Simulation summary

COOH adsorbed on the Ru(0001) surface with 2.5 preadsorbed acetylacetonate ligands per nm², 1.59 nm² cell, acac: acetylacetonate by r2SCAN+rVV10//rev-vdW-DF2 (remark: the same calculation in rev-vdW-DF2 missed its lab check on clean surfaces) => formation energy (against H2O(g), CH4(g) and H2(g)) 1.23 eV
bulk LaF3 crystal (space group P-3c1), etch reaction LaF3(s) + 2 CF3COOH(g) → LaF(CF3COO)2(g) + 2 HF(g) by rev-vdW-DF2//r2SCAN+rVV10 (remark: only r2SCAN+rVV10 has a lab check's verdict) => overall reaction energy per atom removed 3.65 eV
Ni2Si (space group Pnma), K substitutional on Ni (K_Ni), lowest-energy inequivalent site by RPBE on r2SCAN geometries (remark: not checked against measurements) => solution energy (against bulk K and bulk Ni) 6.11 eV
the reaction SiH3CH3* → SiH2CH3* + H* on Si-terminated CoSi2(111) precovered with 5.4 Co per nm², 1.12 nm² cell by harmonic transition-state theory on r2SCAN+rVV10//rev-vdW-DF2 (remark: the same calculation in rev-vdW-DF2 missed its lab check on clean surfaces' barriers; may include the slab's own magnetism; the saddle has no imaginary mode on a rigid slab) => log10 of the backward rate constant in s⁻¹ (300 °C, per site at unit coverages) 4.8
fluorine-terminated silicon (111) with one Si-F bond per top-layer atom, etch step Cl2(g) → Cl (on a further Si) + Cl (on a further Si), with the surface's Si-Si and Si-Si parted, and Si-F formed (the first reaction of Cl2 near the Si-Si back bond of (*Si)SiF3; once the site has reacted with 2 F2), in-plane cell area of 1.15 nm² by r2SCAN+rVV10 (remark: an adsorbed atom starts beneath the surface) => change in the cell's outward dipole (at the transition state, from the surface before the step) -0.28 e Å, Hirshfeld charge of the reacting Si atom (at the transition state) 0.08 e
Ge(100)-2×1 with the dangling bond of every dimer atom saturated by one H, etch step (*Ge)2(*GeH)Ge• + CF4(g) → (*Ge)2(*GeH)GeF + CF3(g) (the dangling bond taking F from CF4), in-plane cell area of 1.28 nm² by r2SCAN+rVV10 => change in the cell's outward dipole (at the transition state, from the surface before the step) 0.03 e Å, Hirshfeld charge of the reacting Ge atom (at the transition state) 0.11 e, Hirshfeld charge of the reacting C atom (at the transition state) 0.32 e, Hirshfeld charge of the reacting F atom (at the transition state) -0.20 e, change in the cell's outward dipole (after the step, with any gaseous product gone, from the surface before the step) -0.20 e Å
Si3N4 (amorphous, surface NH2: 4.3 nm⁻², surface NH: 4.3 nm⁻²), etch step (*N)2SiF2 + HF(g) + HF(g) → (*N)SiF3 + *NH + HF(g) (HF breaking the Si-N back bond, with a second HF as the proton's relay; once the site has reacted with 1 HF), at the silicon atom that originally has 1.59 and 1.61 Å Si-F bonds and 1.73 and 1.75 Å Si-N bonds, losing the 1.73 Å bond, 1.16 nm² per cell by transition-state theory on r2SCAN+rVV10 (remark: this method missed its lab check on barriers; a higher saddle may lie on the way; a proton is already shared or passed in the adsorbed state; its edge-sharing tetrahedra may be unusually reactive; one patch of a glass that a learned potential made; one site of one small amorphous model; the surface is metastable, as it has a lower form) => log10 of the rate constant of crossing the barrier in s⁻¹ (from the adsorbed state, 25 °C) -13.0, log10 of the rate constant of crossing the barrier in s⁻¹ (from the adsorbed state, 250 °C) -2.0, log10 of the rate constant of crossing the barrier in s⁻¹ (from the adsorbed state, 600 °C) 3.8
zircon (O4SiZr), La substitutional on Zr (La_Zr), total magnetization (μB): 2 for q = +1, 1 for q = 0 by DD-r2SCAN + one-dimensional multiphonon theory with HSE06 coupling (remark: the carrier changes its orbital on the way; from an extrapolated curve; near or past the s-wave limit, so it only shows fast capture; such values missed their lab check badly, and real capture can be far faster) => direct multiphonon capture cross-section at 300 K (hole capture at charge 0) 1.6e-14 cm²
SiTi (space group Pnma), In substitutional on Si (In_Si) by RPBE on r2SCAN geometries (remark: not checked against measurements) => solution energy (against bulk In and bulk Si) 2.36 eV
CH4 adsorbed on Al-terminated Ni2Al3(10-11) by detailed balance with unit sticking on r2SCAN+rVV10//rev-vdW-DF2 (remark: the same calculation in rev-vdW-DF2 missed its lab check on binding energies) => log10 of the desorption rate constant in s⁻¹ (200 °C) 11.1, log10 of the desorption rate constant in s⁻¹ (300 °C) 11.1, log10 of the desorption rate constant in s⁻¹ (400 °C) 11.2
OH-terminated α-cristobalite SiO2(101) with 4.9 single Si-OH groups per nm², band of the Si-O stretch of OH bonded to Si (mixed with the bend of OH bonded to Si; motion of the slab's own bonds; the lower in wavenumber of 2 such; 3 modes per cell) at the reacting site before the step Al-O-H* + HfCl4 → Al-O-HfCl3* + HCl (earlier: AlMe3 monomer binds at O-H and loses Me as CH4, then H2O replaces the grafted group's Me with OH, releasing CH4 (twice)), simulation cell of 1.6 nm² by DFT-PBEsol => mean length of the stretching bonds 1.645 Å
amorphous Al2O3 sandwiched between Mo(110) electrodes with 6.2 additional O atoms/nm², O atom (bonded to 3 Al at 1.73 to 1.90 Å; bonded to the added Al; 2.8 Å into the amorphous Al2O3 from the electrode's outer plane) at Al on Mo's site (1.0 Å outside the electrode's outer plane) in a stack by r2SCAN ΔSCF (remark: atoms' shifts narrowly missed their lab check; one small model of the interface; the stack has a lower, rebuilt form; the shift's zero is unsure by a few tenths of an eV) => core-level O 1s binding-energy shift (relative to the mean line 3 to 5.5 Å from the metal in the amorphous Al2O3 without the defect) -0.37 eV
HfSiO4 (space group I41/amd), B on Si's site next to interstitial H, charge +1, spin 1/2, about C1 symmetry, nucleus: Si with 4 O at 1.62 to 1.63 Å, 3.2 Å from the atom with the most spin by DFT-HSE06 (remark: the isotropic part lacks core polarization) => isotropic ²⁹Si hyperfine coupling a 1.02 MHz, axial ²⁹Si hyperfine coupling b (A∥ = a + 2b) -0.36 MHz
aqueous oxidation of the Ge-Si bond in GeH3-SiH3, a cluster model of SiGe, by peracetic acid with HF, 3 extra waters included explicitly, relative to the preassociated etchant at 1 M, single-step oxidation path by r2SCAN-D4/SMD//B3LYP-D4 (remark: this method missed its lab check; ωB97M-V's barriers for Ge and SiGe are far above those from measured etch rates) => Gibbs energy barrier at 25 °C (largest rise from the reactants or any minimum reached first) 74.6 kJ/mol, log10 of the Eyring rate per bond in s⁻¹ (25 °C, 1 mol/L of preassociated etchant) -0.3
AlI4* → AlI3* + I* on D0₂₃-ZrAl3(110), Al-terminated by optB88-vdW//rev-vdW-DF2 (remark: this method puts whole depositions too far uphill) => reaction energy (each species adsorbed separately) -1.20 eV
rupture of the silicon–oxygen bond of the low-k organosilicate model compound Si(CH3)(OH)2-OSiH3 by the HF2⁻ anion in an aqueous medium, 1 M etchant, 6 more waters treated explicitly, associative channel by PBE0-D3(BJ)/SMD//B3LYP-D4 (remark: this method missed its lab check; the change with temperature is unreliable) => log10 of the Eyring rate per bond in s⁻¹ (80 °C, 1 mol/L of etchant) 2.0
GaN(0001), with NH2 on three in four of the top Ga atoms and NH3 on the rest, after replacing 2.9 NH2 per nm² by Cl, 1.05 nm² cell by r2SCAN+rVV10 (remark: the polar slab has an unscreened field) => mean Bader charge (added Cl bonded to 1 Ga) -0.66 e, mean Cl-Ga bond length (added Cl bonded to 1 Ga) 2.250 Å
the reaction CCCHCC* → CCHCC* + C* on Al/Ru-terminated RuAl(110) by harmonic transition-state theory on rev-vdW-DF2 (remark: this method missed its lab check on barriers) => log10 of the forward rate constant in s⁻¹ (200 °C) -3.7, log10 of the forward rate constant in s⁻¹ (300 °C) -0.7, log10 of the forward rate constant in s⁻¹ (400 °C) 1.4, log10 of the backward rate constant in s⁻¹ (300 °C, per site at unit coverages) -4.1
aqueous cleavage of the Ge-O bond of GeH2(GeH3)-OH (a cluster model of germanium) by F⁻, 1 M etchant, 3 more waters treated explicitly, associative channel by PBE0-D3(BJ)/SMD//B3LYP-D4 (remark: this method missed its lab check; rough, as its top isn't a saddle) => log10 of the Eyring rate per bond in s⁻¹ (25 °C, 1 mol/L of etchant) -1.7
alpha-Al2O3, pair made of a vacancy on the O sublattice and a Ge substitutional on Al (V_O–Ge_Al), total magnetization (μB): 1 for q = 0, 0 for q = -1 by DFT-HSE06 (remark: such energies were too low in their lab check) => vertical emission energy if radiative (electron capture at charge 0) 0.84 eV, vertical photoionization energy (electron release from charge -1) 3.39 eV, vertical emission energy if radiative (hole capture at charge -1) 4.73 eV, vertical photoionization energy (hole release from charge 0) 7.27 eV
the gas-phase protolysis In(CH3)3 + (CH3)3CNH2 → In((CH3)3CNH)(CH3)2 + CH4 by r2SCAN-D4//ωB97X-D3(BJ) (remark: the same calculation in ωB97M-V missed its lab check on activation energies) => activation enthalpy at 298 K (from separated reactants, singlet path) 45.8 kJ/mol
gas-phase dissociative ionization e⁻ + Se(OiPr)2 → Se(OiPr) + OiPr⁺ (rearranged) + 2 e⁻ by B2GP-PLYP-D3(BJ)//ωB97X-D3(BJ) (remark: not checked against measurements) => thermochemical threshold energy at 0 K 8.08 eV
gas-phase reaction Hf(OH)Cl3 + H2O → Hf(OH)2Cl2 + HCl by PBE0-D3(BJ)//ωB97X-D3(BJ) (remark: the same calculation in ωB97M-V missed its lab check on activation energies; the saddle lies below the separated products) => activation enthalpy at 298 K (from separated reactants, singlet path) 14.6 kJ/mol
wurtzite ZnO (space group P63mc), vanadium (V, which isn't a vacancy) on Zn's site, in its lowest form at each charge by DFT-HSE06 (remark: not checked against measurements) => lowest principal value of the elastic dipole (positive if it expands the crystal) (charge +2, Fermi level at the valence band top) 4.0 eV, middle principal value of the elastic dipole (positive if it expands the crystal) (charge +2, Fermi level at the valence band top) 6.5 eV, highest principal value of the elastic dipole (positive if it expands the crystal) (charge +2, Fermi level at the valence band top) 7.3 eV
IrSi (space group Pnma), Re on Si's site, rich limits set by the pure elements or spontaneous vacancies, ignoring other compounds by DFT-r2SCAN (remark: not checked against measurements) => solution energy (Ir-rich, Re from bulk Re) 1.69 eV, solution energy (Si-rich, Re from bulk Re) 3.15 eV
a-ZnSnO3, one Ne atom by r2SCAN+rVV10 (remark: not checked against measurements; a learned potential made the glass; in some cells the energy may include a settling of the glass, or the gas only turns or shifts at the saddle) => barrier to permeation (highest point of the easiest path through the glass, relative to the free gas, median over 3 cells) 2.10 eV, barrier to permeation with zero-point energy (highest point of the easiest path through the glass, relative to the free gas, median over 3 cells) 2.14 eV
HfBr4* dissociation to HfBr3* + Br* over Si-terminated HfSi(210) (lattice constants b < c < a) by RPBE//rev-vdW-DF2 (remark: this method puts whole depositions too far uphill) => reaction energy (each species adsorbed separately) -0.16 eV
Bi3SbTe6 (space group R-3m), S substitutional on Te (S_Te), chemically ordered alloy, 6c position with a first shell of 3 Bi at a mean radius of 3.07 Å by DFT-HSE06 => distance from the S atom to its nearest neighbour, Bi (charge 0) 2.74 Å, displacement of the S atom from the lattice site (charge 0) 0.50 Å
amorphous indium gallium zinc oxide with an atomic ratio of In:Ga:Zn = 3:2:1, Ga atom (bonded to 4 O; 3.65 Å from the defect) at an O vacancy (charge 0; the missing O was bonded to 2 In, 1 Ga and 1 Zn; nearest metals In at 1.7 Å, Ga at 1.8 Å, Zn at 2.2 Å, In at 2.4 Å and In at 3.4 Å) by HSE06 on r2SCAN geometries (remark: such values missed their lab check; a learned potential made the glass) => quadrupole coupling C_Q of ⁷¹Ga 9.6 MHz
Mo3Al (space group Pm-3n), Cu on Al's site by PBEsol on r2SCAN geometries (remark: not checked against measurements) => solution energy (against bulk Cu and bulk Al) 1.34 eV
amorphous indium gallium zinc oxide with an atomic ratio of In:Ga:Zn = 2:3:1, In atom (neighbours O at 2.01, 2.15, 2.16, 2.19, 2.35 and 2.37 Å; nearest metal In at 3.01 Å), pristine structure from quench run 6 by LAK ΔSCF on r2SCAN geometries (remark: not checked against measurements; a learned potential made the glass) => core-level In 3d binding-energy shift (relative to its element's mean in the defect-free film) 0.04 eV
V_O+F near the SiO2/Si0.75Ge0.25(110) interface, with the Si0.75Ge0.25 strained to Si, 0.3 angstroms inside the SiO2 (amorphous) from interface 1 by DFT-HSE06 (remark: one site in one model; not checked against measurements) => binding energy (positive if bound) relative to interstitial F 5.9 Å into the amorphous SiO2 (Fermi level at the VBM of Si0.75Ge0.25) 1.92 eV, binding energy (positive if bound) relative to interstitial F 5.9 Å into the amorphous SiO2 (Fermi level at mid-gap of Si0.75Ge0.25) 1.03 eV, binding energy (positive if bound) relative to interstitial F 5.9 Å into the amorphous SiO2 (Fermi level at the CBM of Si0.75Ge0.25) 0.62 eV